Computed values

| crystal | system | method | remark | activation energy of the vacancy hop relative to W's own (barrier difference less binding) [eV] |
|---|---|---|---|---|
| B at an W site in a-WN | mean over sites | PBEsol on r2SCAN geometries | not checked against measurements; a learned potential made the glass; some hops differ from the host atom's; only 1 site gave a value; sites were chosen for an easy hop of the host's atom | 0.99 |